Simulation summary

At the HSE06 level, an unsaturated bond on a Ge atom bonded to three other Ge atoms, close to the interface of GeO₂ on Ge(001) (1.4 Å deep in Ge, measured from interface 2) (remark: one site in one model; this method failed its lab check on Si and SiC) shows an unrelaxed charge transition level (0 → -1, initial-state geometry) with respect to the valence band top of Ge of 0.44 eV, an E_rel (q: 0 → -1, after the vertical transition) of 0.32 eV and a ΔQ between the relaxed geometries of charge states 0 and -1 of 4.3 amu^½ Å.